Calculations on a Ga atom (bonded to 5 O; 3.48 Å from the defect) at interstitial H (charge +1; as a hydroxyl; nearest metals Ga at 2.3 Å, Ga at 2.4 Å, Ga at 2.7 Å, Ga at 3.0 Å and Ga at 3.0 Å) in non-crystalline In–Ga–Zn oxide with [In]:[Ga]:[Zn] = 1:4:1 with LAK on r2SCAN geometries (remark: such values missed their lab check; a learned potential made the glass) yield a ⁷¹Ga quadrupolar coupling constant C_Q of -10.7 MHz.
Calculations on a Ga atom (bonded to 4 O; to 5 O without the defect; 2.29 Å from the defect) at an O vacancy (charge +2; the missing O was bonded to 1 In and 3 Ga; nearest metals Ga at 2.2 Å, Ga at 2.3 Å, Ga at 2.3 Å, In at 2.7 Å and Ga at 3.0 Å) in amorphous ternary oxide containing indium and gallium in a mole ratio of 1 to 1 with LAK on r2SCAN geometries (remark: such values missed their lab check; a learned potential made the glass) yield a ⁷¹Ga quadrupolar coupling constant C_Q of 32.5 MHz.
Calculations on a Ga atom (bonded to 4 O; 3.76 Å from the defect) at interstitial H (charge -1; as H on metal; nearest metals Ga at 1.6 Å, Zn at 2.0 Å, Ga at 3.1 Å, Zn at 3.1 Å and Zn at 3.2 Å) in amorphous Ga-Zn oxide (Ga:Zn = 5:1) with LAK on r2SCAN geometries (remark: such values missed their lab check; a learned potential made the glass; usually not the lowest form at this charge; includes a lasting rearrangement of the glass) yield a ⁷¹Ga quadrupolar coupling constant C_Q of -29.7 MHz.
With HSE06 on r2SCAN geometries, we obtain for a Ga atom (bonded to 4 O; 3.97 Å from the defect) at an O vacancy holding one H (charge -1; as H on metal; the missing O was bonded to 3 Ga; nearest metals Ga at 1.5 Å, Ga at 1.9 Å, Ga at 2.0 Å, Zn at 2.5 Å and Zn at 3.4 Å) in amorphous ternary oxide containing gallium and zinc in a mole ratio of 1 to 2 (remark: such values missed their lab check; a learned potential made the glass; it may ionize in a larger cell; metals trap two of the electrons, and in HSE06 such forms are almost never as stable as charge +1) a ⁷¹Ga quadrupolar coupling constant C_Q of 24.8 MHz.
Calculations on a Ga atom (bonded to 4 O; 3.63 Å from the defect) at an O vacancy holding one H (charge -1; as H on metal; the missing O was bonded to 2 In, 1 Ga and 1 Zn; nearest metals Ga at 1.6 Å, In at 2.1 Å, In at 2.2 Å, Zn at 2.9 Å and Zn at 3.0 Å) in amorphous In-Ga-Zn oxide (In:Ga:Zn = 3:2:1) with LAK on r2SCAN geometries (remark: such values missed their lab check; a learned potential made the glass; it may ionize in a larger cell; metals trap two of the electrons, and in HSE06 such forms are almost never as stable as charge +1) yield a ⁷¹Ga quadrupolar coupling constant C_Q of -10.4 MHz.
Calculations on a Ga atom (bonded to 3 O and 1 H; to 4 O without the defect; 1.70 Å from the defect) at an O vacancy holding two H (charge +2; as one H on metal and a hydroxyl; the missing O was bonded to 2 Ga and 1 Zn; nearest metals Ga at 1.8 Å, Ga at 1.9 Å, Zn at 2.6 Å, Zn at 3.2 Å and Ga at 3.4 Å) in amorphous In-Ga-Zn oxide (In:Ga:Zn = 1:3:6) with r2SCAN (remark: such values missed their lab check; a learned potential made the glass) yield a ⁷¹Ga quadrupolar coupling constant C_Q of 18.8 MHz and a η$_{Q}$ of 0.36.
With r2SCAN, we obtain for a Ga atom (bonded to 5 O; to 4 O without the defect; 3.88 Å from the defect) at interstitial H (charge -1; as a hydroxyl; nearest metals Ga at 2.5 Å, Zn at 2.5 Å, Zn at 2.5 Å, Zn at 2.6 Å and Ga at 2.7 Å) in amorphous Ga-Zn oxide (Ga:Zn = 2:1) (remark: such values missed their lab check; a learned potential made the glass; metals trap two of the electrons; includes a lasting rearrangement of the glass) a ⁷¹Ga quadrupolar coupling constant C_Q of 19.9 MHz and a η$_{Q}$ of 0.69.
Calculations on a Ga atom (bonded to 4 O; 3.49 Å from the defect) at an O vacancy holding one H (charge -1; as H on metal; the missing O was bonded to 2 Ga and 1 Zn; nearest metals Ga at 1.9 Å, Zn at 2.1 Å, Ga at 2.6 Å, Zn at 3.0 Å and Zn at 3.1 Å) in amorphous ternary oxide containing gallium and zinc in a mole ratio of 1 to 1 with HSE06 on r2SCAN geometries (remark: such values missed their lab check; a learned potential made the glass; metals trap two of the electrons) yield a ⁷¹Ga quadrupolar coupling constant C_Q of 17.4 MHz.
Calculations on a Ga atom (bonded to 5 O; 3.88 Å from the defect) at interstitial H (charge -1; as H on metal; nearest metals Ga at 1.7 Å, Zn at 1.7 Å, Ga at 2.5 Å, In at 3.5 Å and In at 3.6 Å) in amorphous In-Ga-Zn oxide (In:Ga:Zn = 2:3:1) with LAK on r2SCAN geometries (remark: such values missed their lab check; a learned potential made the glass; usually not the lowest form at this charge; includes a lasting rearrangement of the glass) yield a ⁷¹Ga quadrupolar coupling constant C_Q of 24.4 MHz.
With LAK on r2SCAN geometries, we obtain for a Ga atom (bonded to 5 O at 1.84 to 2.11 Å) in amorphous In-Ga oxide (In:Ga = 1:2) (defect-free, quenched sample 7) (remark: such values missed their lab check; a learned potential made the glass) a ⁷¹Ga quadrupolar coupling constant C_Q of 15.3 MHz.
With HSE06 on r2SCAN geometries, we obtain for a Ga atom (bonded to 4 O; to 5 O without the defect; 2.15 Å from the defect) at an O vacancy (charge +2; the missing O was bonded to 2 In and 2 Ga; nearest metals In at 2.1 Å, Ga at 2.2 Å, In at 2.2 Å, Ga at 2.5 Å and Ga at 3.7 Å) in amorphous ternary oxide containing indium and gallium in a mole ratio of 2 to 1 (remark: such values missed their lab check; a learned potential made the glass) a ⁷¹Ga quadrupolar coupling constant C_Q of 20.1 MHz.
Calculations on a Ga atom (neighbours O at 1.88, 1.88, 1.92 and 2.05 Å; H at 1.68 Å; nearest metal Zn at 3.12 Å; 1.68 Å from the defect) at an O vacancy with one H 2.3 Å away (charge -1; as H on metal; the missing O was bonded to 2 In and 2 Zn; the metals nearest to the vacant site are Zn at 1.6 Å, In at 1.8 Å, Zn at 1.9 Å, In at 2.3 Å and Ga at 3.4 Å) in amorphous InGaZnO4 (cooled at 270 K/ps) with r2SCAN (remark: such values missed their lab check; a learned potential made the glass; it may ionize in a larger cell; metals trap two of the electrons, and in HSE06 such forms are almost never as stable as charge +1) yield a ⁷¹Ga quadrupolar coupling constant C_Q of 19.0 MHz and a η$_{Q}$ of 0.37.
With LAK on r2SCAN geometries, we obtain for a Ga atom (bonded to 4 O; 3.68 Å from the defect) at an O vacancy with one H 2.5 Å away (charge -1; as H on metal; the missing O was bonded to 2 In, 1 Ga and 1 Zn; the metals nearest to the vacant site are In at 1.8 Å, In at 1.9 Å, Ga at 2.3 Å, Zn at 2.5 Å and Zn at 3.7 Å) in non-crystalline In–Ga–Zn oxide with [In]:[Ga]:[Zn] = 1:3:2 (remark: such values missed their lab check; a learned potential made the glass; metals trap two of the electrons, and in HSE06 such forms are almost never as stable as charge +1) a ⁷¹Ga quadrupolar coupling constant C_Q of 17.2 MHz.
Calculations on a Ga atom (bonded to 4 O; 3.57 Å from the defect) at an O vacancy (charge +2; the missing O was bonded to 3 Ga; nearest metals Ga at 1.6 Å, Ga at 2.4 Å, Ga at 3.1 Å, In at 3.3 Å and Ga at 3.6 Å) in amorphous In-Ga oxide (In:Ga = 1:5) with r2SCAN (remark: such values missed their lab check; a learned potential made the glass; includes a lasting rearrangement of the glass) yield a ⁷¹Ga quadrupolar coupling constant C_Q of -27.0 MHz and a η$_{Q}$ of 0.50.
Calculations on a Ga atom (bonded to 5 O at 1.87 to 2.05 Å) (the lower in coupling of 2 such) in Ga$_{2}$O$_{3}$ in the amorphous state (quenched structure 8, no defects) with LAK on r2SCAN geometries (remark: such values missed their lab check; a learned potential made the glass) yield a ⁷¹Ga quadrupolar coupling constant C_Q of 9.2 MHz.
With HSE06 on r2SCAN geometries, we obtain for a Ga atom (bonded to 4 O; 3.21 Å from the defect) at an O vacancy holding two H (charge +2; as one H on metal and a hydroxyl; the missing O was bonded to 2 In, 1 Ga and 1 Zn; nearest metals Zn at 2.0 Å, In at 2.2 Å, In at 2.3 Å, Ga at 2.5 Å and In at 3.4 Å) in non-crystalline In–Ga–Zn oxide with [In]:[Ga]:[Zn] = 1:2:1 (remark: such values missed their lab check; a learned potential made the glass) a ⁷¹Ga quadrupolar coupling constant C_Q of 14.3 MHz.
Calculations on a Ga atom (bonded to 4 O; 2.90 Å from the defect) at an O vacancy (charge +2; the missing O was bonded to 4 In; nearest metals In at 2.5 Å, In at 2.6 Å, In at 2.7 Å, In at 2.8 Å and Ga at 2.9 Å) in amorphous ternary oxide containing indium and gallium in a mole ratio of 3 to 1 with LAK on r2SCAN geometries (remark: such values missed their lab check; a learned potential made the glass) yield a ⁷¹Ga quadrupolar coupling constant C_Q of 23.9 MHz.
Calculations on a Ga atom (bonded to 5 O at 1.82 to 2.19 Å) in amorphous In-Ga-Zn oxide (In:Ga:Zn = 5:1:3) (defect-free, quenched sample 6) with LAK on r2SCAN geometries (remark: such values missed their lab check; a learned potential made the glass) yield a ⁷¹Ga quadrupolar coupling constant C_Q of 10.8 MHz.
Calculations on a Ga atom (bonded to 4 O; 3.28 Å from the defect) at an O vacancy holding two H (charge 0; as two H on metals; the missing O was bonded to 1 In and 2 Zn; nearest metals Zn at 2.0 Å, In at 2.0 Å, Zn at 2.3 Å, In at 3.2 Å and Ga at 3.5 Å) in non-crystalline In–Ga–Zn oxide with [In]:[Ga]:[Zn] = 3:1:2 with r2SCAN (remark: such values missed their lab check; a learned potential made the glass) yield a ⁷¹Ga quadrupolar coupling constant C_Q of 19.7 MHz and a η$_{Q}$ of 0.20.
Calculations on a Ga atom (bonded to 5 O; 3.66 Å from the defect) at an O vacancy with one H 2.7 Å away (charge -1; as H on metal; the missing O was bonded to 1 In and 3 Zn; the metals nearest to the vacant site are Zn at 1.6 Å, Zn at 1.8 Å, In at 2.0 Å, Zn at 2.2 Å and Zn at 3.1 Å) in non-crystalline In–Ga–Zn oxide with [In]:[Ga]:[Zn] = 5:1:6 with LAK on r2SCAN geometries (remark: such values missed their lab check; a learned potential made the glass; it may ionize in a larger cell; metals trap two of the electrons, and in HSE06 such forms are almost never as stable as charge +1) yield a ⁷¹Ga quadrupolar coupling constant C_Q of -22.1 MHz.
With HSE06 on r2SCAN geometries, we obtain for a Ga atom (bonded to 4 O; 3.22 Å from the defect) at an O vacancy holding one H (charge +1; as H on metal; the missing O was bonded to 1 Ga and 3 Zn; nearest metals Ga at 1.8 Å, Zn at 2.0 Å, Zn at 2.5 Å, Zn at 2.7 Å and Ga at 3.2 Å) in amorphous ternary oxide containing gallium and zinc in a mole ratio of 1 to 5 (remark: such values missed their lab check; a learned potential made the glass) a ⁷¹Ga quadrupolar coupling constant C_Q of 26.9 MHz.
With r2SCAN, we obtain for a Ga atom (bonded to 4 O; 2.77 Å from the defect) at interstitial H (charge +1; as a hydroxyl; nearest metals Zn at 2.3 Å, Zn at 2.5 Å, Zn at 2.5 Å, Zn at 2.6 Å and Ga at 2.8 Å) in amorphous In-Ga-Zn oxide (In:Ga:Zn = 2:1:3) (remark: such values missed their lab check; a learned potential made the glass) a ⁷¹Ga quadrupolar coupling constant C_Q of 16.6 MHz and a η$_{Q}$ of 0.63.
With HSE06 on r2SCAN geometries, we obtain for a Ga atom (bonded to 5 O; 3.97 Å from the defect) at an O vacancy with one H 3.4 Å away (charge -1; as H on metal; the missing O was bonded to 3 In and 1 Zn; the metals nearest to the vacant site are Ga at 1.6 Å, In at 1.7 Å, In at 2.4 Å, Zn at 3.0 Å and In at 3.6 Å) in non-crystalline In–Ga–Zn oxide with [In]:[Ga]:[Zn] = 2:1:1 (remark: such values missed their lab check; a learned potential made the glass; metals trap two of the electrons, and in HSE06 such forms are almost never as stable as charge +1; the sign means little, as η is near 1) a ⁷¹Ga quadrupolar coupling constant C_Q of 9.7 MHz.
Calculations on a Ga atom (bonded to 4 O at 1.81 to 1.87 Å) in non-crystalline In–Ga–Zn oxide with [In]:[Ga]:[Zn] = 1:1:4 (quenched structure 5, no defects) with LAK on r2SCAN geometries (remark: such values missed their lab check; a learned potential made the glass) yield a ⁷¹Ga quadrupolar coupling constant C_Q of 17.1 MHz.